First-principles data

Formula  Space group  Case  Functional  Remark  Result
BaMnGa<sub>3</sub>  P4/mmm  germanium dopant on a gallium site, 1 in every 18 substituted  r²SCAN  -  mean distance from the doped site to its 2 nearest neighbours 2.331 Å; change in volume per atom -0.681 %
CsYSnCl<sub>6</sub>  P312  selenium dopant on a chlorine site, doped with 2.78% selenium  r²SCAN  -  mean distance from the doped site to its 2 nearest neighbours 2.704 Å
Cs<sub>2</sub>V<sub>5</sub>O<sub>13</sub>  I4mm  chlorine dopant on an oxygen site (site 4 of 4), 1 in every 26 substituted  HSE  doubtful: a label or description may not fit the structure that was computed  mean distance from the doped site to its 2 nearest neighbours 2.672 Å
FeAg<sub>3</sub>F<sub>7</sub>  Cmmm  bromine dopant on a fluorine site (2-fold site), doped with 7.14% bromine  r²SCAN  not the ground state  mean distance from the doped site to its 2 nearest neighbours 2.647 Å; change in volume per atom 6.094 %
AsTeS2  P1  I substituting for S (site 1 of 4), 25% I  r²SCAN+D3(BJ)  -  mean distance from the doped site to its 2 nearest neighbours 3.015 Å; change in volume per atom -0.507 %
Cs2CdS2  Ibam  Br substituting for S, 1 in 12  HSE  doubtful: the result may have an error that comes from the set-up or the analysis  mean distance from the doped site to its 2 nearest neighbours 3.420 Å
cinnabar-type HgSe  -  boron dopant on a mercury site, doped with 16.7% boron  r²SCAN+D3(BJ)  -  mean distance from the doped site to its 2 nearest neighbours 1.810 Å; change in volume per atom -2.112 %
double perovskite Ba<sub>2</sub>MgMoO<sub>6</sub>  -  sulfur dopant on an oxygen site, 1 in every 24 substituted  r²SCAN  -  mean distance from the doped site to its 2 nearest neighbours 2.313 Å; change in volume per atom 3.718 %
MgC<sub>2</sub>  P4<sub>2</sub>/mnm  tellurium dopant on a magnesium site, doped with 25% tellurium  r²SCAN  doubtful  mean distance from the doped site to its 2 nearest neighbours 2.221 Å
cubic perovskite BaZrO<sub>3</sub>  -  phosphorus dopant on an oxygen site, doped with 8.33% phosphorus  GGA-PBEsol  -  mean distance from the doped site to its 2 nearest neighbours 2.502 Å; change in volume per atom 8.076 %
LiScTl<sub>2</sub>F<sub>6</sub>  Fm-3m  chlorine dopant on a fluorine site, 1 in every 18 substituted  HSE  -  mean distance from the doped site to its 2 nearest neighbours 2.540 Å; change in volume per atom 5.727 %
KAsSe<sub>2</sub>  Cc  chlorine dopant on a selenium site (site 2 of 4), 1 in every 16 substituted  GGA-PBEsol  doubtful: the result may have an error that comes from the set-up or the analysis  mean distance from the doped site to its 2 nearest neighbours 2.756 Å